Calculated properties

Within PBE, Ni$_5$P in Cmcm, no. 63 is found to have a formation energy per atom of -0.28 eV atom⁻¹.
Within r2SCAN, AlZn$_2$CuTe$_4$ in I-4, no. 82 is found to have a formation energy per atom of -0.49 eV atom⁻¹.
Within HSE06, LiMgInO3 in Imm2 is found to have a formation energy per atom of -2.10 eV atom⁻¹.
Rb$_3$SbS$_2$F$_4$ in P3m1, no. 156 was studied in r2SCAN+rVV10, where its formation energy per atom equals -2.11 eV atom⁻¹.